First-principles data

Formula & Symmetry & Functional & E_form [eV/atom] & expt. \\
\hline
Zn2Mo3O8 & P63mc & r2SCAN+U & -1.85 & - \\
Na2LiGa3I12 & P21/c & r2SCAN+rVV10 & -0.86 & - \\
α-WC & - & r2SCAN meta-GGA & -0.18 & formation enthalpy -9.67 kcal/mol, or -0.21 eV/atom (α, 298.15 K) \\
La4Ac2TlIn & I4/mmm & r2SCAN+rVV10 & -0.31 & - \\
AgAuS & Fddd & r2SCAN meta-GGA & -0.11 & - \\
NaBeSi2P & P3m1 & r2SCAN meta-GGA & -0.21 & - \\
Sn3SeS2 & Ama2 & r2SCAN meta-GGA & -0.46 & - \\
RbTlI2 & P4/mmm & r2SCAN+rVV10 & -1.21 & - \\
ScHSe & P-6m2 & r2SCAN+rVV10 & -1.45 & - \\
Rb2GeI2Br2 & I4/mmm & r2SCAN+rVV10 & -1.27 & - \\
ScNi2Pd2H4 & C2/m & r2SCAN meta-GGA & -0.30 & - \\
CdZnSe2 & R3m & r2SCAN+rVV10 & -0.75 & - \\